Computed values

- wurtzite-phase Al0.67Sc0.33N(0001) layer between two molybdenum (110) contacts held at the same potential, 8 cation planes thick, ordered alloy with zigzag chains of the rarer cation, bcc Mo strained to fit the film, abrupt single-domain model, with W in place of the metal of the electrode's first plane at its top interface, polarized toward the top interface: LDA on r2SCAN+rVV10 geometries (remark: not checked against measurements) n-type barrier-height shift at the top interface compared with the unmodified one 0.06 eV
- a shorted capacitor of wurtzite Al0.67Sc0.33N (0001) between Ti-ended TiN(111) electrodes, 8 cation planes thick, ordered alloy with zigzag chains of the rarer cation, rock-salt TiN strained to fit the film, abrupt single-domain model, with Pt in place of the metal of the electrode's first plane at its top interface, polarized away from the top interface: r2SCAN+rVV10 (remark: not checked against measurements; the electrode is strained by up to 5.6%; an electrode reconstructed) n-type barrier-height shift at the top interface compared with the unmodified one 0.95 eV